Calculated properties

1. reaction AlH2(iPr-amd)* → AlH2* + iPr-amd* on Al-terminated Ni2Al3(10-11), iPr-amd: N,N'-diisopropylacetamidinate: rev-vdW-DF2 stretched Al-N bond length in the TS geometry (bond breaking) 2.68 angstrom, magnitude of the imaginary vibrational wavenumber at the saddle point, slab kept rigid 73 cm^-1, net Bader charge of the adsorbate at the transition state -0.89 e, zero-point vibrational energy correction to the forward reaction barrier 0.03 eV